{"compound": "a-InGaO (In:Ga = 1:1)", "system": "Ga atom (bonded to 4 O; 2.62 Å from the defect) at an O vacancy with one H 2.1 Å away (charge -1; as H on metal; the missing O was bonded to 2 In and 1 Ga; the metals nearest to the vacant site are Ga at 1.6 Å, In at 2.0 Å, In at 2.2 Å, In at 3.7 Å and Ga at 3.7 Å)", "method": "HSE06 on r²SCAN geometries", "remark": "such values missed their lab check; a learned potential made the glass; it may ionize in a larger cell; metals trap two of the electrons, and in HSE06 such forms are almost never as stable as charge +1", "⁷¹Ga C_Q [MHz]": -20.3}
{"compound": "(101) surface of α-cristobalite SiO2 with 4.9 Q³ silanols/nm²", "system": "band of the Si-O stretch of O bonded to Hf and Si (one mode per cell) at the reacting site before the step O-Hf(C5H5)(NMe2)(OH)* + H2O → O-Hf(C5H5)(OH)2* + HNMe2 (earlier: HfCp(NMe2)3 binds at O-H and loses NMe2 as HNMe2, then H2O replaces the grafted group's NMe2 with OH, releasing HNMe2), cell area 1.6 nm²", "method": "DFT (PBEsol)", "remark": "not checked against measurements; rough, from few k-points", "per-cell infrared absorption intensity summed over x and y in the surface plane [km/mol]": 12}